{"compound": "rutile TiO2", "space_group": "P42/mnm", "system": "copper incorporated on the titanium sublattice, charge -2, spin 1/2, about C2h symmetry, nucleus: Ti with 6 O at 1.85 to 2.12 Å, 3.44 Å from the atom with the most spin, mean of 2 alike", "method": "PBEsol on HSE06 geometries", "remark": "hardly checked against measurements for such a metal", "⁴⁷Ti isotropic hyperfine coupling constant [MHz]": -1.30, "titanium-47 axial hyperfine parameter b, defined by A∥ = a + 2b [MHz]": -0.48}